{"formula": "pyrite FeS2", "sg": "Pa-3", "xc": "BLYP", "ΔHf [eV atom⁻¹]": -0.38, "measured": "formation enthalpy = -171.6 kJ/mol (298 K)"}
{"formula": "LaCuOS", "sg": "P4/nmm", "xc": "HSEsol", "ΔHf [eV atom⁻¹]": -2.28}
{"formula": "CsBiGeS4", "sg": "P21/c", "xc": "BLYP", "ΔHf [eV atom⁻¹]": -0.67}
{"formula": "orthorhombic Mo2C", "xc": "DFT-PBE", "ΔHf [eV atom⁻¹]": -0.14, "measured": "formation enthalpy = -52.3 kJ/mol (orthorhombic, 298 K)"}